Computed values

Within optB86b-vdW, the (001) surface of B19 PtV (d_slab = 19.0 Å) is found to have a mean density of states in a window of roughly ±0.2 eV centred on EF of 1.126 states/eV per atom.
The (001) surface of MoTiSi4 (C2/m) (d_slab = 21.2 Å) was studied in OFR2, where its mean density of states in a window of roughly ±0.2 eV centred on EF equals 0.504 states/eV per atom.
Within r2SCAN, the (110) surface of Co3Pt4Cu (P4/mmm) (7.6 Å film) is found to have a mean density of states in a window of roughly ±0.2 eV centred on EF of 0.816 states/eV per atom, an electron spin polarization in an energy window around EF of -47.92 % and a largest atomic spin magnetic moment of 2.267 μ_B.
Within r2SCAN+SOC, the (100) surface of CaMg2Ir (Cmcm) (10.6 Å film) (remark: doubtful) is found to have a mean density of states in a window of roughly ±0.2 eV centred on EF of 0.490 states/eV per atom.
Within HSE06, the (100) surface of Cu3Au (I4/mmm) (d_slab = 7.4 Å) (remark: doubtful) is found to have a mean density of states in a window of roughly ±0.2 eV centred on EF of 0.222 states/eV per atom.
Ga2Au2HfLa (P-6m2) was studied in r2SCAN+SOC, where its mean density of states in a window of roughly ±0.2 eV centred on EF equals 0.662 states/eV per atom.
The (10-10) surface of InPdHf (P-62m) (d_slab = 19.7 Å) was studied in LDA, where its mean density of states in a window of roughly ±0.2 eV centred on EF equals 0.612 states/eV per atom.
The (100) surface of Co2Fe8Si (C2/m) (d_slab = 13.7 Å) was studied in r2SCAN, where its mean density of states in a window of roughly ±0.2 eV centred on EF equals 0.549 states/eV per atom, its electron spin polarization in an energy window around EF equals -46.99 % and its largest atomic spin magnetic moment equals 3.058 μ_B.
The (11-20) surface of Mo6Ta (R-3) (d_slab = 17.6 Å) was studied in r2SCAN, where its mean density of states in a window of roughly ±0.2 eV centred on EF equals 0.680 states/eV per atom.
Within optB88-vdW, a (110) thin film of Al4Ga2Ba (slab thickness of about 9 Å, indexed in the ordered cell, Ga atoms nearest the surface replaced with In) (remark: doubtful) is found to have a mean density of states in a window of roughly ±0.2 eV centred on EF of 0.379 states/eV per atom.
Within HSE06, the (11-20) surface of BiSc2Te (R-3m) (d_slab = 4.2 Å) is found to have a mean density of states in a window of roughly ±0.2 eV centred on EF of 0.556 states/eV per atom.
Within HSE06, the (110) surface of tetragonal cerium dicarbide (I4/mmm) (d_slab = 10.5 Å) is found to have a mean density of states in a window of roughly ±0.2 eV centred on EF of 0.610 states/eV per atom.
Within PBEsol, the (101) surface of Pb2AlTi5 (I4/mcm) (d_slab = 4.6 Å) is found to have a mean density of states in a window of roughly ±0.2 eV centred on EF of 1.493 states/eV per atom.
Within v2-sregTM, a (0001) thin film of Au3Sb2 (~8 Å thick) is found to have a mean density of states in a window of roughly ±0.2 eV centred on EF of 0.461 states/eV per atom.
Within r2SCAN+SOC, the (110) surface of Ir5Mo4V (P4/mmm) (d_slab = 7.7 Å) is found to have a mean density of states in a window of roughly ±0.2 eV centred on EF of 0.952 states/eV per atom.
The (110) surface of AlMnCrTi (F-43m) (d_slab = 6.3 Å) was studied in LDA, where its mean density of states in a window of roughly ±0.2 eV centred on EF equals 1.191 states/eV per atom, its electron spin polarization in an energy window around EF equals -17.65 % and its largest atomic spin magnetic moment equals 3.011 μ_B.
Within PBEsol, the (100) surface of Ti5PtZn2 (I4/mmm) (3.8 Å film) is found to have a mean density of states in a window of roughly ±0.2 eV centred on EF of 1.844 states/eV per atom.
Within r2SCAN+D3(BJ)-ATM, the (010) surface of Ti2NbHfC4 (Cm) (d_slab = 4.7 Å) is found to have a mean density of states in a window of roughly ±0.2 eV centred on EF of 0.425 states/eV per atom.
Within HSE06, the (001) surface of SnPd8Pt2 (C2/m) (d_slab = 17.8 Å) is found to have a mean density of states in a window of roughly ±0.2 eV centred on EF of 0.775 states/eV per atom.
The (100) surface of TiZrSi (P4/nmm) (d_slab = 5.6 Å) was studied in BEEF-vdW, where its mean density of states in a window of roughly ±0.2 eV centred on EF equals 1.477 states/eV per atom.
A (110) thin film of GaAu2Zr (roughly 9 Å in thickness, outermost Au sites occupied by Ag) was studied in LDA, where its mean density of states in a window of roughly ±0.2 eV centred on EF equals 0.604 states/eV per atom.
The (100) surface of Ni2RhRu (I-4m2) (d_slab = 7.2 Å) was studied in HSE12s, where its mean density of states in a window of roughly ±0.2 eV centred on EF equals 0.773 states/eV per atom.
The (110) surface of NiCo3Fe3 (I4mm) (d_slab = 8.7 Å) was studied in r2SCAN+rVV10, where its mean density of states in a window of roughly ±0.2 eV centred on EF equals 0.739 states/eV per atom, its electron spin polarization in an energy window around EF equals -66.08 % and its largest atomic spin magnetic moment equals 3.207 μ_B.
Within r2SCAN, SnAgBa (P4/nmm) is found to have a mean density of states in a window of roughly ±0.2 eV centred on EF of 0.607 states/eV per atom.
Within HSE06, the (100) surface of CuAuPtTi (I-4m2) (d_slab = 11.7 Å) (remark: doubtful) is found to have a mean density of states in a window of roughly ±0.2 eV centred on EF of 0.465 states/eV per atom.
The (110) surface of Ga2YLa (P4/mmm) (d_slab = 20.5 Å) was studied in HSE06, where its mean density of states in a window of roughly ±0.2 eV centred on EF equals 0.401 states/eV per atom.
Within PBEsol, a (001) thin film of aluminum (Al) (~12 Å thick) is found to have a mean density of states in a window of roughly ±0.2 eV centred on EF of 0.438 states/eV per atom.
Ag4Si (P-42_1c) was studied in r2SCAN, where its mean density of states in a window of roughly ±0.2 eV centred on EF equals 0.085 states/eV per atom.
MoW5Ta (Fmm2) was studied in PBEsol, where its mean density of states in a window of roughly ±0.2 eV centred on EF equals 0.413 states/eV per atom, its G_Hill equals 133.4 GPa, its Young's modulus (Voigt–Reuss–Hill average) equals 348.6 GPa, its ν_VRH equals 0.306, its longitudinal wave speed cL in a polycrystal equals 5.167 km/s and its vt (polycrystal) equals 2.731 km/s.
Within vdW-DF, the (11-20) surface of Sn6MgBa2 (P-3m1) (d_slab = 10.4 Å) is found to have a mean density of states in a window of roughly ±0.2 eV centred on EF of 0.446 states/eV per atom.
The (100) surface of V3Mo4 (I4/mmm) (4.6 Å film) was studied in LDA, where its mean density of states in a window of roughly ±0.2 eV centred on EF equals 1.200 states/eV per atom.
Within LDA, the (110) surface of ZnNiCoZr (F-43m) (d_slab = 8.5 Å) is found to have a mean density of states in a window of roughly ±0.2 eV centred on EF of 0.714 states/eV per atom.